DFT results

When chalcopyrite copper aluminum disulfide is calculated with r²SCAN's bands fitted to HSE06's (with spin-orbit coupling), the electronic band gap used (HSE06 hybrid functional, spin-orbit effects included) is 3.14 eV.